First-principles data

Formula & Space group & Case & expt. & Functional & Result \\
\hline
In$_3$GaP$_3$Sb & Pmm2 & +3.38% shear, axes [001] and [100] & - & WC & strain energy E$_s$ 3.606 meV atom⁻¹; shear stress 1.292 GPa \\
ScSbTe$_3$ & Immm & under an applied pressure of 4 GPa & - & LDA & calculated E$_g$ 0.00 eV \\
In (indium metal) & P6$_3$/mmc & - & In (I4/mmm): density 7.28 g/cm³ (298 K, from structural data) & LDA & mass density 7.679 g/cm3; mean nearest-neighbour distance 3.243 angstrom; cell length a 3.243 angstrom; lattice parameter c 5.452 angstrom; avg. NN distance at the In site (12 neighbors) 3.275 angstrom \\
Tl$_2$Ga$_2$SeTe$_3$ & Cmcm & - & - & PBEsol & energy relative to the ordered Fmm2 structure -1.611 meV atom⁻¹ \\